First-principles data

TiSn$_{2}$Se$_{6}$ [C2/m, #12] was studied in r2SCAN+D3(BJ), where its shortest Se nearest-neighbour distance equals 2.591 Å and its longest center-to-vertex distance in the Se coordination polyhedron equals 2.744 Å. Within r2SCAN+D3(BJ), TiSn$_{3}$Se$_{8}$ [P2/m, #10] is found to have a shortest Se nearest-neighbour distance of 2.591 Å and a longest center-to-vertex distance in the Se coordination polyhedron of 2.740 Å.